Simulation summary

GaScMg(10-10) (space group P6_3/mmc), 4.1 Å thick film by DFT-HSE06 (remark: doubtful: it includes the strain energy of another functional's geometry) -> specific surface energy 1.56 J m⁻²
ceria (CeO2) (space group Fm-3m), (111) surface, 9.3 Å film by r2SCAN+SOC -> specific surface energy 0.87 J m⁻²; vs expt.: CeO2 (Fm-3m): mean surface energy 1.16 J/m² (surface enthalpy, anhydrous surface, averaged over facets, calorimetry on nanoparticles)
Pd5Pt2(001) (space group C2/m), 6.1 Å thick film by DFT-r2SCAN -> specific surface energy 1.82 J m⁻²
TiWN2 (space group P3m1), (11-20) surface, 6.1 Å film by r2SCAN+D3(BJ) -> specific surface energy 1.71 J m⁻²
PtMo2C(10-10) (space group P-3m1), 10.0 Å thick film by r2SCAN+SOC -> specific surface energy 2.07 J m⁻²
Pt2Fe(11-20) (space group P6_3/mmc), 8.6 Å thick film by DFT-r2SCAN -> specific surface energy 1.74 J m⁻²
CdLi2Sb(110) (space group Fm-3m), 4.7 Å thick film by DFT (LDA) -> specific surface energy 0.67 J m⁻²
Au3Pd4(010) (space group Immm), 9.9 Å thick film by DFT-PBEsol -> specific surface energy 1.71 J m⁻²